When Al2 As1 B2 P3 [P3m1, trigonal] (applied [0001]–[112̄0] shear of +3%) is calculated with HSE06, the theoretical smallest direct gap is 0.978 eV, the total energy per atom referenced to zero strain is 2.235 meV per atom and the σ_shear is 1.440 GPa.
We ran SevenNet-l3i5 (machine-learned potential) on BaSrLa2Au4Sn4 [C2/m] and found that its formation enthalpy is -0.82 eV/atom.
We ran rVV10 on C2F6S [P21/m] (at 2 GPa) (remark: without LO-TO splitting) and found that its ω_max(Γ) is 1766 1/cm.
When Al1 Au1 Cu2 [Pmmm, orthorhombic] (cell parameters taken from AuCu₂Zn) is calculated with HSE12s+SOC, the theoretical band-gap energy is 0.00 eV.